compound; symmetry; case; theory; remark; result
the gas-phase ion-pair formation e⁻ + Ru(PhEt)(chd) → Ru(PhEt)⁻ + chd⁺ + e⁻; -; PhEt: ethylbenzene, chd: 1,3-cyclohexadiene; PBE0-D3(BJ)//ωB97X-D3(BJ); not checked against measurements; thermodynamic threshold (T = 0 K) 10.94 eV
initially bare α-Al2O3(0001), after replacing 10.2 O per nm² by 2 F each; -; 1.37 nm² cell; r2SCAN+rVV10; a rebuilt layer, which a real surface needn't reach; N_broken (back bonds, per cell) 1
solid Mg(thd)2(tmeda); -; molecular crystal in P21/c with Z = 4 in the primitive cell, ordered approximant of a disordered structure; r2SCAN-D4//rev-vdW-DF2; the same calculation in rev-vdW-DF2 missed its lab check on differences between like compounds; "static sublimation energy without vibrational contributions 119.6 kJ mol⁻¹; heat of sublimation at 298 K (approximated as static energy − 2RT) 114.7 kJ mol⁻¹; D4 vdW part of the vibrationless sublimation energy 91.3 kJ mol⁻¹"
gaseous ZnMe(nBu); -; name: butyl(methyl)zinc; ωB97X-D3(BJ); -; zero-point vibrational energy 4.288 eV
hydroxylated monoclinic HfO2(-111), with 2.3 terminal OH and 2.3 bridging OH per nm²; -; "O atom (bonded to C and Si; accepting an H bond from O) of intact adsorbed Si(nPr)(OMe)3, coverage 0.76 per nm²"; r2SCAN ΔSCF on r2SCAN+rVV10 geometries; not checked against measurements; "core-level O 1s binding-energy shift (relative to O bonded to C and Si in gaseous Si(nPr)(OMe)3) -0.52 eV; initial-state part of the O 1s shift (relative to O bonded to C and Si in gaseous Si(nPr)(OMe)3) 0.67 eV; final-state (screening) part of the O 1s shift (relative to O bonded to C and Si in gaseous Si(nPr)(OMe)3) -1.19 eV"
NbOI2 monolayer (NbOI2 structure type); -; nonpolar phase at the polar phase's lattice constants, under +2% biaxial strain; DFT (PBEsol); not checked against measurements; energy referenced to the polar configuration 58.85 meV per 8-atom cell
anatase-phase TiO2 in which germanium replaces 2 of the titanium atoms in 8 formula units; -; single SQS cell of C2/m symmetry, stress-free lattice, ideal anatase axes chosen so that a ≤ b, single domain, mechanically clamped response at 0 K; r2SCAN+rVV10 with PBEsol's Born charges and ε∞; this method missed its lab check; "directionally averaged static relative permittivity εr 30.2; static dielectric constant along a 33.2; static εr along b 35.2; static permittivity parallel to the c axis 22.0"
NF3 adsorbed on bare NiSi(010), in the setting Pnma, whose b is the shortest axis; -; coverage 0.89 per nm², intact; r2SCAN+rVV10; "the thin slab distorts; the surface is metastable, as it has a lower form; at best metastable, as a reacted form is lower in r2SCAN+rVV10"; "Q_Bader(adsorbate), net -0.10 e; Φ(with adsorbate) − Φ(without adsorbate) -0.21 eV"
the gas-phase dissociative electron attachment e⁻ + GeF4(PH3) → GeF3(PH3)⁻ (as loosely held pieces) + F; -; -; r2SCAN-D4//ωB97X-D3(BJ); not checked against measurements; thermodynamic threshold (T = 0 K) 1.49 eV
bare Rh(111); -; "Si atom (in SiH; bonded to H, and to 3 Rh of the surface) of reacted SiH2I2 (split into SiH (on Rh), H (on Rh) and 2 × I (on Rh)), coverage 1.01 per nm²"; PBEsol ΔSCF on r2SCAN+rVV10 geometries; "its lab check passed, but had no case like this; other products may be lower"; Si 2p3/2 XPS peak position on a Fermi-referenced binding-energy scale calibrated with one measured line 99.23 eV
monoclinic ZrO2 of space group P21/c doped with Y (6.25% of cation sites) and Si (3.12% of cation sites), compensated by vacancies on 1.56% of O sites; -; 0 GPa, Zr29Y2SiO63 quasirandom supercell, single configuration; r2SCAN meta-GGA; -; "mean static k value at fixed strain 19.6; smallest eigenvalue of the static εr tensor at zero strain change 16.9; intermediate principal value of the clamped static dielectric tensor 19.7; greatest principal value of the static relative permittivity tensor at zero strain change 22.2"
Al-for-Hf substitution in the TaN(001)/a-HfO2/TaN(001) stack; -; interface #1, 2.4 Å from the electrode's outermost atomic layer, first shell of 1 N and 6 O, 8.0×10¹³/cm²; DFT (PBEsol); "one site in one model; includes another atom's leaving its site; includes a wider rearrangement of the stack; not checked against measurements"; ΔHf at the electrode Fermi level vs. fcc Al and hcp Hf 1.11 eV
a-InGaZnO4 model prepared by cooling at 3 K/ps; -; "In atom (neighbours O at 2.09, 2.13, 2.24, 2.26, 2.27 and 2.29 Å; nearest metal Ga at 3.07 Å; 4.62 Å from the defect) at an O vacancy (charge +1; the missing O was bonded to 3 In; nearest metals In at 1.8 Å, In at 2.3 Å, In at 2.4 Å, Ga at 2.9 Å and Ga at 3.5 Å)"; r2SCAN meta-GGA; "a learned potential made the glass; it may ionize in a larger cell; this form is never the stable one in HSE06"; "s-like net spin within the atom's PAW radius 0.005 electrons; p contribution to the atom's net spin in its projector augmented-wave (PAW) sphere 0.001 electrons; d component of the site-projected spin magnetisation (PAW sphere) 0.000 electrons"
adsorbed CNH2 on Si-terminated Mo3Si(110); -; -; rev-vdW-DF2; -; "adsorbate net charge from Bader charge analysis -1.10 e; ΔΦ upon adsorption (1 adsorbate per 1.35 nm²) -0.49 eV; top harmonic vibrational frequency of the adsorbed species 3416 cm-1"
the aqueous equilibrium [Si(OH)4] + H4SiO4 ⇌ [Si(H3SiO4)(OH)3] + H2O; -; ligand, in any protonation state: silicate; ωB97M-V/SMD//B3LYP-D4 with no outer waters; not checked against measurements, and ωB97M-V/SMD's mean absolute error on binding constants is 8.1 log units; "log Keq at 25 °C 0.6; ΔG°_rxn(25 °C) -3.2 kJ mol⁻¹"
Cl⁻ production by DEA to gas-phase SiCl2(CO) with SiCl(CO) as the neutral fragment; -; -; CCSD(T)//ωB97X-D3(BJ); not checked against measurements; thermodynamic threshold (T = 0 K) 0.36 eV
β-carborundum; -; Pd on the C site, charge state +2, free-carrier scattering neglected; PBEsol (partly with r2SCAN force constants) + T-matrix and Boltzmann transport; "the same calculation in r2SCAN missed its lab check on dopants that give free carriers; the defect's scattering is probably a little low; may not be converged in the phonon mesh; from a small supercell, whose images affect the defect strongly"; "κ_lat(300 K) at a defect concentration of 1×10¹⁷ cm⁻³ 482 W/m-K; lattice thermal conductivity at 300 K for a defect concentration of 1 × 10¹⁸ cm⁻³ 470 W/m-K; lattice thermal conductivity κl (300 K, 1e19 defects/cm³) 397 W/m-K; phonon thermal conductivity at 300 K and a defect density of 1 × 10²⁰ cm⁻³ 187 W/m-K"
amorphous SiO2 with 4.1 OH per nm²; -; "reaction [CHO2]* + Mo(CO)6 → [CHO2]Mo(CO)5* + CO at a full inhibitor layer of HCOOH (bound by HCOOH + OH* → CHO2* + H2O; 4.1 per nm²), 1.45 nm² cell"; HSE06-D3(BJ)//r2SCAN+rVV10; "not checked against measurements; from a constrained structure, not a true saddle; one patch of a glass that a learned potential made; the slab has a lower form"; "ΔE‡ relative to the separated reactants 0.84 eV; activation barrier from the adsorbed state 1.44 eV"
ScCu4In; F-43m, no. 216; r2SCAN-relaxed structure; r2SCAN + Boltzmann transport with a constant relaxation time; "this method missed its lab check on Hall coefficients for a constant mean free path; the mean Hall coefficient's sign depends on the scattering that is assumed"; low-field ordinary Hall constant at 295 K (positive if hole-like) -133 ×10⁻¹⁰ m³/C
ZrSi2 (zirconium disilicide); Cmcm, no. 63; Al on the Si site, Wyckoff 4c site of Si, shortest interatomic distance 2.60 Å (to Si); PBEsol + defect scattering theory; not checked against measurements; Tr(Δρ0)/(3c) (c → 0) 3.74 μΩ cm per at.%
amorphous Si3N4 film surface with NH2 and NH site densities of 4.3 and 4.3 nm⁻², respectively; -; "reaction [C5H7O2]* + Ru(chd)(CO)3 → [C5H7O2]Ru(chd)(CO)2* + CO (Ru(chd)(CO)3 = tricarbonyl(1,3-cyclohexadiene)ruthenium) at a full inhibitor layer of acetylacetone (enol) (bound by Hacac + NH2* → C5H7O2* + NH3; 3.4 per nm²), less one molecule per cell,, 10 Pa gas pressure, 1.16 nm² cell"; transition-state theory on HSE06-D3(BJ)//r2SCAN+rVV10; "not checked against measurements; a lower path may exist; from a constrained structure, not a true saddle; its edge-sharing tetrahedra may be unusually reactive; one patch of a glass that a learned potential made; the slab has a lower form; with estimated vibrations"; "Arrhenius activation energy Ea with the adsorbed state as initial state, T = 250 °C 1.98 eV; log10 of the first-order rate constant for reaction of the adsorbed species, in s⁻¹, at 250 °C -5.6; base-10 logarithm of the reverse rate coefficient in s⁻¹ at 250 °C 8.2; log10 of the reactive uptake coefficient at 250 °C -17.4"
p(2×2) asymmetric-dimer reconstruction of clean Si(100); -; "C atom (bonded to 2 H, N and C; one of 2 alike) of intact adsorbed HNEt2, adsorbed at a surface density of 0.85 × 10¹⁴ per cm²"; r2SCAN on r2SCAN+rVV10 geometries; -; "Bader charge on C in the ground state 0.26 e; Bader atomic charge q(C) in the core-hole final state, hole charge counted -0.81 e; core-hole-induced increase in the adsorbate's Bader electron count (overestimates CT) 0.18"
gas-phase reaction BCl(NH2)2 → B(NH2)2 + Cl; -; -; a collision-limit estimate on ωB97M-V//PBE0-D3(BJ); not checked against measurements; "log10 k∞ (s⁻¹), upper bound, 200 °C -40.9; log10 k∞ (s⁻¹), upper bound, 300 °C -30.8; log10 k∞ (s⁻¹), upper bound, 400 °C -23.7"
the gas-phase reaction Si(CH3)3(OCH3) + Si(CH3)(OSiH3)3 → Si(CH3)4 + Si(OCH3)(OSiH3)3; -; "second reactant: a molecular model of a methyl; surface modeled: a low-k organosilicate"; ωB97X-D3(BJ); -; "entropy of the singlet transition state relative to the separated reactants at 298 K and 1 bar -248.8 J/(mol K); ΔZPE‡ (singlet, relative to separated reactants) 12.2 kJ mol⁻¹"